Rb4CdO3 (Cc) was studied in r²SCAN, where its volume equals 25.1 Å³/atom.